Within PW6B95-D3(BJ)//ωB97X-D3(BJ), the gas-phase ligand exchange Cu(iPr-amd) + Zn(C2H5)2 → Cu(C2H5) + Zn(iPr-amd)(C2H5) (iPr-amd: N,N'-diisopropylacetamidinate) (remark: not checked against measurements) is found to have a reaction enthalpy at 298 K of -34.6 kJ/mol.
atomic H on C$_2$H$_5$-precovered Ru(10$\bar{1}$5) (5.9 C$_2$H$_5$/nm²) (1.35 nm² cell) was studied in r²SCAN+rVV10//rev-vdW-DF2 (remark: the same calculation in rev-vdW-DF2 missed its lab check on clean surfaces; the layer rearranges into a lower form than its reference; the search may have missed a lower arrangement of the layer), where its formation energy (against H2(g)) equals -0.72 eV and its change in adsorption energy from the clean surface (positive if weaker) equals 0.04 eV.
Within r2SCAN, the near-interfacial N_Si defect with H incorporated in Al$_2$O$_3$-on-Si(001) (3.5 Å into the Si from interface 1, the upper (001) face of Si against Al2O3) (remark: one site in one model; one charge is only metastable; the same calculation in HSE06 missed its lab check) is found to have a transition level above valence band of Si (-1/-2) of 0.88 eV.
tetragonal (P42/nmc) ZrO2 with Ga on 12.5% of the cation sites and Ta on 12.5% of the cation sites (stress-free, one quasi-random Zr24Ga4Ta4O64 cell) was studied in PBEsol (remark: not checked against measurements), where its shortest edge of the pseudocubic cell equals 5.028 Å, its middle edge of the pseudocubic cell equals 5.033 Å and its longest edge of the pseudocubic cell equals 5.218 Å.